When CdZnGe₂As₄ (I4̄) is calculated with HSE06, the theoretical VBM–CBM gap is 0.71 eV.

When Co₅Ir intermetallic (P3̄m1) is calculated with r²SCAN, the modulus of elasticity in shear is 119 GPa and the modulus of elasticity is 306 GPa.

We ran r²SCAN on Ta₄₉Ni₁₁Si₁₂ (tantalum nickel silicide) (P422) and found that its incompressibility is 228 GPa.

When Pt₂CdZn intermetallic (P4/mmm) is calculated with r²SCAN, the mass per unit volume is 15.17 g/cm^3, the energy relative to competing phases is -6 meV/atom, the cohesion energy is 4.00 eV per atom and the DOS(EF) is 0.23 per eV per atom.

We ran r²SCAN+rVV10 on BaRh₂Sb₂ (barium rhodium antimonide) (P4/nmm) and found that its volume is 22.9 Å^3/atom.

When Ni₅Al₆ intermetallic (Cmcm) is calculated with r²SCAN, the theoretical VBM–CBM gap is 0.00 eV.

When Cu₅Al₅GeO₁₂ (P2/m) is calculated with r²SCAN+U+rVV10, the incompressibility is 169 GPa.

When GeTa₂O₆ (Cc) is calculated with r²SCAN+rVV10, the incompressibility is 126 GPa.

We ran r²SCAN+rVV10 on MgGeP2 (I-42d) and found that its magnetic moment is 0.00 μB/atom.

When YHf₂Ta₄N₈ (yttrium hafnium tantalum nitride) (P2/m) is calculated with r²SCAN, the theoretical VBM–CBM gap is 0.00 eV.

We ran r²SCAN on Sc₂WN₄ (scandium tungsten nitride) (Fd3̄m) and found that its mass per unit volume is 6.43 g/cm^3, its energy relative to competing phases is 38 meV/atom and its cohesion energy is 6.43 eV per atom.

When Ni8Al7Sn2 (P-3m1) is calculated with r²SCAN, the magnetic moment is 0.00 μB/atom.

We ran r²SCAN on Zn2Be2Se3S (Pmn21) and found that its energy relative to competing phases is 42 meV/atom.

When CrSiTeO₈ (C222₁) is calculated with r²SCAN, for its lowest face, the specific surface energy is 0.03 J m-2 and the surface ionization energy is 9.10 eV.

We ran band alignment in G0W0 (on r²SCAN's bands) on the (011̄2) surface plane of K₂BaO₂ (potassium barium oxide) (P3̄m1) and found that its G0W0 ionization potential is 3.96 eV and its electron affinity χ at the G_0W_0 level is -0.26 eV.

When W₂As₃ (tungsten arsenide) (C2/m) is calculated with r²SCAN, the E_f is -0.10 eV per atom.